Calculated properties

zinc oxide (ZnO), +1.5% [0001]/[112̄0] shear strain | DD-PBE0 | calculated band gap: 2.4 eV; vs experimental value: unstrained ZnO (wurtzite, P63mc): band gap = 3.2 eV
Zr₂N₂O (I4/mmm) | HSE06 | calculated band gap: 2.7 eV
InP₃Sb₄ (Cm), in the InB₃Sb₄ lattice | OFR2 | calculated band gap: 0.0 eV
silver thallium oxide (AgTlO₂) (C2/m) | HSE06 (remark: doubtful) | calculated band gap: 0.3 eV
vanadium gallium oxide (V₃GaO₈) (Cm), [010] axis strained by -3.6%, remaining dimensions unchanged | LDA | calculated band gap: 0.0 eV
lutetium indium vanadium oxide (LuInV₂O₈) (I4̄) | DD-RSH-CAM | calculated band gap: 4.6 eV
BCl (P42/nmc) | DD-RSH-CAM | calculated band gap: 6.2 eV
lanthanum bismuth oxide (LaBiO₄) (I4₁/a) | DD-r2SCANH | calculated band gap: 3.3 eV
Sr₂AgAl intermetallic (C2) | HSE06 | calculated band gap: 0.0 eV
barium scandium oxide (BaSc₂O₂) (I4/mmm) | LAK | calculated band gap: 0.0 eV
AlSiP (Cm) | evGW0@r2SCAN | calculated band gap: 1.7 eV
strontium thallium indium bromide (Sr₂TlInBr₆) (R3) | GW (G0W0@PBE) | calculated band gap: 5.3 eV